Q: What does DFT-HSE06 give for an interstitial silver atom in α-Al<sub>2</sub>O<sub>3</sub> (charge 0, spin 1/2, about C3 symmetry, nucleus: O with 3 Al at 1.80 to 1.90 Å and 1 Ag at 2.22 Å, 2.46 Å from the atom with the most spin, mean of 3 alike) (remark: this charge is never the stable one)?
A: The isotropic ¹⁷O hyperfine constant A<sub>iso</sub> is -150 MHz, the anisotropic part b of the ¹⁷O hyperfine interaction (A∥ = a<sub>iso</sub> + 2b) is -16.0 MHz, the quadrupolar coupling constant χ of oxygen-17 is 2.52 MHz, the quadrupolar asymmetry parameter η<sub>Q</sub> is 0.85, the Voronoi spin population of the atom is 0.108 electrons and the PAW-sphere s spin population of the atom is 0.016 electrons.